[LDA] Pt3ReSi4Y2 in P-4m2: formation energy = -1.0 eV/atom
[PBEsol] Rh2CuNiAl2 in Cmmm: formation energy = -0.2 eV/atom
[PET-OMat-S (machine-learned potential)] AlCu2Pt2Ti3 in Pmm2: formation energy = -0.5 eV/atom
[SevenNet-l3i5 (machine-learned potential)] Cs2RuF6 in P-3m1: formation energy = -2.4 eV/atom